Calculated properties

bare α-Al2O3(0001), reaction BCl3 → BCl2* + Cl* (dissociative adsorption), 1.37 nm² cell | transition-state theory on rev-vdW-DF2//r2SCAN+rVV10 (remark: r2SCAN+rVV10 missed its lab check on barriers) | log₁₀ of the first-order rate constant for reaction from the adsorbed state, in s⁻¹, at 100 °C 11.9
clean Cu(100), Co atom (in C6H5CoO; bonded to 6 C, and to 4 Cu of the surface) of the adsorbed product of the step CoCp(CO)2 → Co(C5H5)(CO)* + CO*, adsorbed at a surface density of 0.99 × 10¹⁴ per cm² | PBEsol ΔSCF on r2SCAN+rVV10 geometries (remark: not checked against measurements; the product may have lower forms; less sure for a transition metal in a compound) | core-level Co 2p3/2 binding-energy shift (relative to Co bonded to 7 C in gaseous CoCp(CO)2, after adding the adsorbate-free surface's work function) -3.00 eV
interstitial O near the interface of amorphous SiO2 on amorphous InGaZnO4 (model 2), 4.0 Å into the amorphous InGaZnO4 from interface 2, bonded to 2 In + 1 Zn at charge +1, bonded to 2 In + 1 Zn at charge -2 | HISS (remark: one site in one model; the defect moves or rebonds away from this site; not converged with the cell's size; the same calculation in HSE06 missed its lab check) | 0/-2 CTL referenced to the VBM of amorphous InGaZnO4 2.37 eV
bcc W, (Ta_{W}–v_{W}) defect complex, most stable configuration on the diffusion path | RPBE (remark: the same calculation in PBEsol missed its lab check) | lowest eigenvalue of the elastic dipole tensor (positive for lattice expansion) -6.6 eV | second-largest principal component of the elastic dipole tensor (positive if the defect expands the lattice) -6.6 eV | elastic dipole tensor, max. principal value (> 0 for expansion) -6.4 eV
luzonite-type Ga3AlAs4, vanadium dopant on an Al site, ordered alloy, chemical potentials referenced to the elemental phases | rev-vdW-DF2 with HSE06 band edges (remark: not checked against measurements) | formation energy with the Fermi level at midgap 1.65 eV | stable charge state q at midgap E_F 0.00 e
monoclinic ZrO2 in P2_1/c, No. 14, (Al_{Zr}–C_{O}) defect complex, charge +2, spin 1/2, on the O site with 3 Zr at a mean 2.09 Å, about C1 symmetry, nucleus: Zr with 7 O at 2.03 to 2.36 Å, 3.41 Å from the atom with the most spin | DD-PBE0 on HSE06 geometries (remark: the isotropic part is numerically unsure by about 3 MHz; the isotropic part lacks core polarization) | isotropic component of the ⁹¹Zr hyperfine tensor -6.54 MHz
wurtzite AlN, (Ca_{Al}–Ti_{Al}) defect complex, charge -1, spin 1/2, about Cs symmetry, nucleus: Al with 4 N at 1.86 to 1.90 Å, 3.15 Å from the atom with the most spin, mean of 2 alike | PBEsol on HSE06 geometries (remark: the isotropic part lacks core polarization) | ²⁷Al isotropic hyperfine coupling constant 17.9 MHz | ²⁷Al anisotropic hyperfine constant b (A∥ = a + 2b) 1.11 MHz
HfZrO4 in Pc, La on Hf's site next to W on Hf's site, an ordered alloy, in its lowest form at each charge | DFT (r2SCAN) (remark: not checked against measurements) | transition level ε(+/0) measured from the VBM 2.63 eV | pressure coefficient of the (+1/0) charge transition level with respect to the valence band edge 3 meV/GPa | rate of change with pressure of E_C − E_T for the (+1/0) level 10 meV/GPa
aqueous reaction H15FSi10 (SMILES F[Si]12[SiH2][SiH]3[SiH2][SiH]([SiH2][SiH]([SiH2]3)[SiH2]1)[SiH2]2) + HOCl → HCl + H15FOSi10 (SMILES F[Si]12O[SiH2][SiH]3[SiH2][SiH]([SiH2][SiH]([SiH2]3)[SiH2]1)[SiH2]2), non-ionized species at 1 mol·L⁻¹ in pure water, solvent not modeled explicitly | DLPNO-CCSD(T)/CBS//B3LYP-D4 plus ωB97M-V/SMD solvation (remark: checked against only a few measurements) | G(products) − G(reactants) at 25 °C -415.3 kJ/mol
a-C:H with 36 at.% H (modeled as C96H54), reaction C=C + HCl → C(Cl)-CH of one molecule with one C=C bond, at one 1.36 Å bond picked as typical, with the attacked C bonded to 3 C, and the double bond's other C to 3 C at angles of 117° and 117° to the bond, at the transition state | r2SCAN+rVV10 (remark: the glass is a bond-switching model; a higher saddle may lie on the way) | partial-Hessian imaginary frequency (remaining host atoms fixed) 141 cm-1 | distance from the attacked C to the double bond's other C 1.50 Å | interatomic distance from the attacked C center to the Cl of the reacting molecule 2.62 Å | distance d(Cl–H) between the molecule's Cl and the H being transferred 1.96 Å | distance from the double bond's other C to the transferred H 1.09 Å
diamond cubic Si in Fd-3m, Ga on Si's site next to Sn on Si's site, net spin 0 μB at charge +1 and 1 μB at charge 0 | hybrid DFT (HSE06) (remark: one charge would lose its carrier to a band) | ΔQ (+1/0) 1.19 amu^½ Å | peak atomic displacement for the +1/0 charge-state pair 0.07 Å
interstitial K in amorphous TeO2, E_F = (E_VBM + E_CBM)/2 | HSE06 on r2SCAN geometries (remark: not checked against measurements; a learned potential made the glass) | lowest-energy charge state 1 e
GaN(10-10), initially unterminated, after 3.0 N/nm² were exchanged for 3 Br each, 0.99 nm² supercell | r2SCAN+rVV10 (remark: a rebuilt layer, which a real surface needn't reach) | initial mean Bader charge of surface Ga later bonded to 1 added Br 1.62 e | avg. Bader partial charge, surface Ga carrying 1 added Br, after modification 1.62 e | mean interatomic distance, prior to modification, along the Ga–N back bonds that stay intact, for surface Ga binding 1 added Br 1.909 Å | mean d(Ga–N) of intact back bonds, post-modification, surface Ga with 1 added Br 1.902 Å
indium zinc oxide (amorphous, 2 In per 1 Zn), In atom (bonded to 6 O at 2.08 to 2.51 Å), undefected host, quenched structure no. 6 | DFT (r2SCAN) (remark: such values missed their lab check, which had only other elements; a learned potential made the glass) | ¹¹⁵In quadrupole coupling C_Q (eQV_zz/h) -308 MHz | EFG asymmetry parameter η 0.29
reaction Mo((CH3)3CN)2(N(CH3)2)2* → Mo(CH3C(CH2)(CH3)N)((CH3)3CN)(N(CH3)2)2* + H* on Si-terminated tetragonal MoSi2(112) precovered with 3.6 I per nm², supercell area of 1.65 nm² | rev-vdW-DF2 (remark: this method missed its lab check on clean surfaces' barriers; the barrier may be too high, as the path starts above the reactants' lowest state; it binds differently on the clean surface) | change in apparent activation energy relative to the clean surface, both measured from the gas phase 0.55 eV
4H-SiC in P63mc, Mg on Si's site next to interstitial F, on the quasi-cubic site of Si, net spin 2 μB at charge +1 and 1 μB at charge 0 | DFT (r2SCAN) (remark: the spin is unsure; such values missed their lab check) | emission bandwidth at 0 K for electron capture by a center of charge +1 0.26 eV